Computed values

PBEsol+SOC run on (1 1 1)-oriented CmO₂ surface (Fm-3m, No. 225), slab thickness = 9.3 Å finished: γ_surf = 0.83 J m⁻²
DFT-PBEsol run on (1 1 0)-oriented W₃Ti surface (Fm-3m, No. 225), slab thickness = 4.4 Å finished: γ_surf = 3.11 J m⁻²
WC run on (10-10)-oriented Cu₃Co₂Ti₃ surface (P-62m, No. 189), slab thickness = 11.2 Å (remark: doubtful: it includes the strain energy of another functional's geometry) finished: γ_surf = 2.89 J m⁻²
DFT-HSE06 run on (1 0 0)-oriented Ga₂Zn₂Y surface (I4/mmm, No. 139), slab thickness = 8.1 Å (remark: doubtful: it includes the strain energy of another functional's geometry) finished: γ_surf = 1.01 J m⁻²
BEEF-vdW run on Sc3Pd7 (C2/m), (100) surface, 14.1 Å film (remark: doubtful: it includes the strain energy of another functional's geometry) finished: γ_surf = 1.41 J m⁻²
DFT-r2SCAN run on KPbBi (P63mc), (10-10) surface, 4.0 Å film finished: γ_surf = 0.36 J m⁻²
DFT-HSE06 run on (1 1 0)-oriented ZnPd₃Mg₂ surface (P4/mmm, No. 123), slab thickness = 8.4 Å (remark: doubtful: it includes the strain energy of another functional's geometry) finished: γ_surf = 1.23 J m⁻²
DFT-HSE06 run on (1 1 0)-oriented ordered Mg₀.₂Cd₀.₈O surface (I4/mmm, No. 139), slab thickness = 9.3 Å finished: γ_surf = 0.56 J m⁻²
DFT-PBEsol run on Pt2Pd5 (C2/m), (001) surface, 6.1 Å film finished: γ_surf = 2.03 J m⁻²
WC run on Au2Cu (Pnma), (010) surface, 8.0 Å film finished: γ_surf = 1.56 J m⁻²
DFT-PBEsol run on La2SnO5 (Pbam), (010) surface, 9.7 Å film finished: γ_surf = 1.25 J m⁻²
DFT-r2SCAN run on (11-20)-oriented GaTi₄C₂Se surface (P-6m2, No. 187), slab thickness = 7.8 Å finished: γ_surf = 2.13 J m⁻²